At the rev-vdW-DF2 level, the breakup of surface-bound CH3O into an adsorbed HCHO fragment and one hydrogen adatom on the scandium/silicon-terminated (010) face of ScSi (c the shortest axis, b the longest) shows a stretched C-H bond length in the TS geometry (bond breaking) of 1.93 Å, a rigid-slab imaginary frequency at the first-order saddle point, given as a positive number of 617 cm^-1, a q_ads(TS), net Bader charge of -1.25 e and a ZPVE correction to the forward barrier height of -0.21 eV.
According to PBEsol on r2SCAN+rVV10 geometries, rutile TiO2 ((101) film strained 25% of the way to the lattice of RuO2, space group P21/c, the ideal rutile cell's axes) (remark: not checked against measurements) has an avg. Ti Born effective charge (BEC, aa component) of 6.35 e, a mean Born charge of titanium in the b direction of 6.28 e, a site-averaged BEC of Ti along c of 7.64 e, an avg. O Born effective charge (BEC, aa component) of -3.18 e, a mean Born charge of oxygen in the b direction of -3.14 e and a site-averaged BEC of O along c of -3.82 e.
According to PBEsol ΔSCF on r2SCAN+rVV10 geometries, a surface Al atom (bonded to 5 O; 1.5 Å below the adsorbate-free surface's top heavy atom) beside reacted CF2 (split into CF (on Al and O) and F (on Al)) on bare α-Al2O3(0001) (coverage 0.73 per nm²) (remark: its lab check passed, but had no case like this; other products may be lower) has an Al 2p3/2 binding energy shift relative to the substrate peak of 0.35 eV.
At the r2SCAN level, an O atom (bonded to 3 Ga; 3.88 Å from the defect) at interstitial H (charge -1; as H on metal; nearest metals Ga at 1.6 Å, Ga at 2.0 Å, Ga at 2.4 Å, In at 3.1 Å and Ga at 3.2 Å) in In-Ga-O in the amorphous phase (In:Ga at. ratio 1:5) (remark: not checked against measurements; a learned potential made the glass; usually not the lowest form at this charge; without the cell's charged background, about 0.2 eV higher per unit of positive charge; with the core hole its sign may differ) shows an O 1s binding energy shift in the initial-state approximation, relative to the O mean in the pristine film of -0.11 eV and a defect-induced initial-state shift in the O 1s binding energy of the same atom of -0.06 eV.